ScSiTe3 (P-31m) by r2SCAN and r2SCAN+rVV10 → highest polar longitudinal frequency 369 cm-1
Li2U3O7(PO4)2 (I41/amd, tetragonal) by r²SCAN → highest polar longitudinal frequency 1089 cm-1
Cu2VO3(PO4) (Cm, monoclinic) by r2SCAN and HSE06 → highest polar longitudinal frequency 1170 cm-1
half-Heusler HfRhBi by r²SCAN → highest polar longitudinal frequency 213 cm-1
SrIrF6 (R-3, rhombohedral) by r2SCAN and HSE06 → highest polar longitudinal frequency 635 cm-1
dolomite-type SrSn(BO3)2 by r²SCAN → highest polar longitudinal frequency 1392 cm-1
AgAlTeSe (Cc, monoclinic) by r2SCAN and r2SCAN+rVV10 → highest polar longitudinal frequency 369 cm-1
Ba2SrIrO6 (Fm-3m) by PBEsol+U → highest polar longitudinal frequency 682 cm-1
C6H6CuN5 (Pmmn, orthorhombic) by r2SCAN and r2SCAN+rVV10 → highest polar longitudinal frequency 3107 cm-1
Pr2NiO4 (P42/ncm, tetragonal) by r2SCAN+U and HSE06 → highest polar longitudinal frequency 690 cm-1
Ba3Se2S (C2/c, monoclinic) by r2SCAN and r2SCAN+rVV10 → highest polar longitudinal frequency 221 cm-1
tetragonal Rb2TeI6 by r2SCAN and r2SCAN+rVV10 (remark: has imaginary modes) → highest polar longitudinal frequency 177 cm-1
Ca2MgAs2 (Cmc21) by r2SCAN and r2SCAN+rVV10 → highest polar longitudinal frequency 334 cm-1
alpha-B6O by r²SCAN → highest polar longitudinal frequency 1113 cm-1
La4N2Se3 (C2/c, monoclinic) by r2SCAN and r2SCAN+rVV10 → highest polar longitudinal frequency 532 cm-1
FeGeSbO6 (P42nm) by r2SCAN+U and HSE06 → highest polar longitudinal frequency 784 cm-1
Rb2SiAs2 (Ibam, orthorhombic) by r2SCAN and r2SCAN+rVV10 → highest polar longitudinal frequency 401 cm-1
BaWO4 (P21/c, monoclinic) by r²SCAN → highest polar longitudinal frequency 923 cm-1
CsSrF3 (Pm-3m) by r²SCAN → highest polar longitudinal frequency 417 cm-1
ordered In0.5Al0.5F3 (R-3, rhombohedral) by r²SCAN → highest polar longitudinal frequency 725 cm-1
Ba3Fe2PtO9 (P63mc, hexagonal) by PBEsol+U → highest polar longitudinal frequency 693 cm-1
SrV2O5 (Pmmn, orthorhombic) by r2SCAN+U and HSE06 → highest polar longitudinal frequency 1015 cm-1
BaNiF5 (P212121, orthorhombic) by r2SCAN+U and HSE06 → highest polar longitudinal frequency 656 cm-1
Y4Al2O9 (P21/c) by r²SCAN → highest polar longitudinal frequency 916 cm-1
SnP3O9 (P312, trigonal) by r²SCAN → highest polar longitudinal frequency 1352 cm-1
NaNd3GeS7 (P63, hexagonal) by r²SCAN → highest polar longitudinal frequency 436 cm-1
Ta2O5 (Cm, monoclinic) by r²SCAN → highest polar longitudinal frequency 954 cm-1
Cs3AuGe4 (Pmmn, orthorhombic) by r²SCAN → highest polar longitudinal frequency 265 cm-1
RhBr3 (C2/m, monoclinic) by r2SCAN and r2SCAN+rVV10 → highest polar longitudinal frequency 259 cm-1
TaVO4 (C2/m, monoclinic) by r2SCAN+U and HSE06 → highest polar longitudinal frequency 993 cm-1
(VO)2P2O7 (Pbcn) by r2SCAN+U and HSE06 → highest polar longitudinal frequency 1313 cm-1
GaAl2P3 (Cc, monoclinic) by r²SCAN → highest polar longitudinal frequency 484 cm-1